DFT-r2SCAN predicts that SbAs3 (space group Pmm2) has a L* of 83, a CIE 1976 a* coordinate of 0.00, a CIE 1976 b* coordinate of -2 and a chroma C* of 2.
r2SCAN+rVV10 gives Cs2US2F2 (space group C2/m) an electric field gradient V_zz at Cs of -6.14 ×10²¹ V/m², a (V_xx − V_yy)/V_zz at the Cs site of 0.29, a Cs quadrupolar coupling constant C_Q (absolute value) of 0.509 MHz, a highest ν_NQR(Cs) of 0.108 MHz, an electric field gradient V_zz at S of -0.52 ×10²¹ V/m² and a (V_xx − V_yy)/V_zz at the S site of 0.38.
r2SCAN+rVV10 gives Sr2BiInSe5 (space group Cmc2_1) a V/N of 28.1 A^3/atom.
DFT-r2SCAN gives LiTlHgF6 (space group P-31c) an electron occupation of the 2p subshell per fluorine atom of 5.7 and a fluorine 2p band centre (filled states only, valence band top at zero) of -2.10 eV.
r2SCAN+rVV10 gives C3H5N5 (space group P2_1/c) a C46 of 0.3 GPa.
r2SCAN+rVV10 predicts that RbBaInP2 (space group C2/m) has a formation energy per atom of -0.76 eV atom⁻¹.
DFT-r2SCAN gives CaCu2Si2 (space group P4/nmm) an electron occupation of the 3d subshell per copper atom of 9.7, a mean energy of the filled copper 3d states measured from the Fermi level of -3.81 eV, an electron occupation of the 3p subshell per silicon atom of 3.4 and a mean energy of the filled silicon 3p states measured from the Fermi level of -3.22 eV.
DFT-r2SCAN gives AgC4PN4F2 (space group Pbcm) a formation energy per atom of -0.08 eV atom⁻¹.